DFT results

- Ge (Fd-3m) with O on 3.12% of the Ge sites (1.4×10²¹ cm⁻³), periodic array of neutral dopants, at the undoped r2SCAN lattice, site symmetry mm2, no spin-orbit coupling, conduction band edge taken at L: DFT-r2SCAN (remark: not checked against measurements; the host is distorted throughout the cell; another form is close in energy, and other methods may prefer it; its carriers are neither clearly free nor bound) doping-induced energy shift of the fourth-lowest CBM-derived level 0.249 eV, spectral weight of the fourth-lowest level into which the conduction band edge splits 14 %, shift on doping of the fifth-lowest level into which the conduction band edge splits 0.400 eV, spectral weight of the fifth-lowest level into which the conduction band edge splits 15 %